At the PBEsol on HSE06 geometries level, a Ti interstitial in 4H-silicon carbide (4H polytype, charge +1, spin 3/2, about C3v symmetry, nucleus: Si with 4 C at 1.88 to 1.89 Å, 3.68 Å from the atom with the most spin, mean of 3 alike) (remark: the isotropic part lacks core polarization) shows an A$_{iso}$(²⁹Si) of -4.38 MHz and an anisotropic ²⁹Si hyperfine constant b (A∥ = a + 2b) of -0.39 MHz. According to DD-PBE0 on HSE06 geometries, Mn at the Si position in β-silicon nitride (charge -2, spin 5/2, about Cs symmetry, nucleus: Si with 4 N at 1.64 to 1.75 Å, 3.1 Å from the atom with the most spin) (remark: the isotropic part lacks core polarization) has an A$_{iso}$(²⁹Si) of -2.60 MHz and an anisotropic ²⁹Si hyperfine constant b (A∥ = a + 2b) of -0.45 MHz. At the HSE06 level, an As–Zn defect pair (As$_\text{Si}$–Zn$_\text{Si}$) in diamond cubic silicon (Fd-3m) (charge 0, spin 1/2, about Cs symmetry, nucleus: Si with 3 Si at 2.33 to 2.36 Å and 1 Zn at 2.41 Å, with the most spin, mean of 2 alike) (remark: the isotropic part lacks core polarization) shows an A$_{iso}$(²⁹Si) of -70.2 MHz and an anisotropic ²⁹Si hyperfine constant b (A∥ = a + 2b) of -23.8 MHz. At the PBEsol on HSE06 geometries level, N on O's site next to N on O's site in α-quartz SiO2 (P3221) (charge -1, spin 1/2, about C1 symmetry, nucleus: Si with 2 N at 1.64 to 1.67 Å and 2 O at 1.65 Å, 1.67 Å from the atom with the most spin) (remark: HSE06, which gave the structure, may spread the hole too far; the isotropic part lacks core polarization) shows an A$_{iso}$(²⁹Si) of 34.2 MHz and an anisotropic ²⁹Si hyperfine constant b (A∥ = a + 2b) of 0.13 MHz.